Computed values

| Crystal | Space group | Functional | Result |
|---|---|---|---|
| LaBi5O9 | Cm | r²SCAN | valence band DOS mass 9.6 m0; effective density of states at the valence band edge at 300 K 7.4e+20 cm⁻³; valence-band separation E_v1 − E_v2 0.20 eV |
| AuSbS2 | P-1 | r²SCAN+rVV10 | valence band DOS mass 3.9 m0; effective density of states at the valence band edge at 300 K 1.9e+20 cm⁻³; valence-band separation E_v1 − E_v2 0.00 eV |
| RhBr3 | C2/m | r²SCAN+rVV10 | valence band DOS mass 2.3 m0; effective density of states at the valence band edge at 300 K 8.5e+19 cm⁻³; valence-band separation E_v1 − E_v2 0.15 eV |
| SiSe2 | P21/c | r²SCAN+rVV10 | valence band DOS mass 4.0 m0; effective density of states at the valence band edge at 300 K 2e+20 cm⁻³; valence-band separation E_v1 − E_v2 0.00 eV |
| LiHI | C2/m | r²SCAN+rVV10 | valence band DOS mass 12 m0; effective density of states at the valence band edge at 300 K 1e+21 cm⁻³; valence-band separation E_v1 − E_v2 0.00 eV |
| C4H14Br4N2Pb | P-1 | r²SCAN+rVV10 | valence band DOS mass 0.58 m0; effective density of states at the valence band edge at 300 K 1.1e+19 cm⁻³; valence-band separation E_v1 − E_v2 0.73 eV |
| Ag2MnO2(PO4) | C2/m | HSE | valence band DOS mass 4.7 m0; effective density of states at the valence band edge at 300 K 2.5e+20 cm⁻³ |
| Ge3F8 | P21/c | r²SCAN+rVV10 | valence band DOS mass 4.5 m0; effective density of states at the valence band edge at 300 K 2.4e+20 cm⁻³; valence-band separation E_v1 − E_v2 0.02 eV |
| Bi3SbTe6 | P21/m | r²SCAN+rVV10 | valence band DOS mass 2.0 m0; effective density of states at the valence band edge at 300 K 7e+19 cm⁻³; valence-band separation E_v1 − E_v2 0.04 eV |
| TlAcI4 | C2/m | r²SCAN+rVV10 | valence band DOS mass 2.1 m0; effective density of states at the valence band edge at 300 K 7.7e+19 cm⁻³; valence-band separation E_v1 − E_v2 0.50 eV |
| C10H18O4Pb | P-1 | r²SCAN+rVV10 | valence band DOS mass 6.1 m0; effective density of states at the valence band edge at 300 K 3.8e+20 cm⁻³; valence-band separation E_v1 − E_v2 0.04 eV |
| C18H10FeN6Pd | Pnnm | r²SCAN+rVV10 | valence band DOS mass 5.5 m0; effective density of states at the valence band edge at 300 K 3.2e+20 cm⁻³; valence-band separation E_v1 − E_v2 0.00 eV |
| Pb2(AsF6)(HF2)F2 | P-1 | r²SCAN+rVV10 | valence band DOS mass 3.1 m0; effective density of states at the valence band edge at 300 K 1.4e+20 cm⁻³; valence-band separation E_v1 − E_v2 0.26 eV |
| PdP2S6 | C2 | r²SCAN+rVV10 | valence band DOS mass 2.9 m0; effective density of states at the valence band edge at 300 K 1.3e+20 cm⁻³; valence-band separation E_v1 − E_v2 0.01 eV |
| YBi2S4Cl | C2/m | r²SCAN+rVV10 | valence band DOS mass 1.1 m0; effective density of states at the valence band edge at 300 K 3e+19 cm⁻³; valence-band separation E_v1 − E_v2 0.07 eV |
| Bi2Te3 | Pnma | r²SCAN+rVV10 | valence band DOS mass 1.5 m0; effective density of states at the valence band edge at 300 K 4.5e+19 cm⁻³; valence-band separation E_v1 − E_v2 0.00 eV |
| SrAs2O4 | C2 | r²SCAN+rVV10 | valence band DOS mass 5.6 m0; effective density of states at the valence band edge at 300 K 3.3e+20 cm⁻³; valence-band separation E_v1 − E_v2 0.11 eV |
| Ru3IrO8 | Immm | HSE | valence band DOS mass 0.43 m0; effective density of states at the valence band edge at 300 K 7.2e+18 cm⁻³ |
| C2H2CuN3 | P-1 | r²SCAN+rVV10 | valence band DOS mass 5.5 m0; effective density of states at the valence band edge at 300 K 3.3e+20 cm⁻³; valence-band separation E_v1 − E_v2 0.03 eV |
| AlHI | P-1 | r²SCAN+rVV10 | valence band DOS mass 0.98 m0; effective density of states at the valence band edge at 300 K 2.5e+19 cm⁻³; valence-band separation E_v1 − E_v2 1.03 eV |
| HfSnS3 | P21/m | r²SCAN+rVV10 | valence band DOS mass 0.64 m0; effective density of states at the valence band edge at 300 K 1.3e+19 cm⁻³; valence-band separation E_v1 − E_v2 0.68 eV |
| FePdBr5 | C2/c | r²SCAN+U+rVV10 | valence band DOS mass 2.5 m0; effective density of states at the valence band edge at 300 K 9.7e+19 cm⁻³; E(VB) − E(VB−1) in the spin channel of the valence-band maximum 0.01 eV |
| Sb4O5F2 | P21/c | r²SCAN+rVV10 | valence band DOS mass 0.82 m0; effective density of states at the valence band edge at 300 K 1.9e+19 cm⁻³; valence-band separation E_v1 − E_v2 0.24 eV |
| Sc2S2BrCl | Pmm2 | r²SCAN+rVV10 | valence band DOS mass 1.3 m0; effective density of states at the valence band edge at 300 K 3.7e+19 cm⁻³; valence-band separation E_v1 − E_v2 0.07 eV |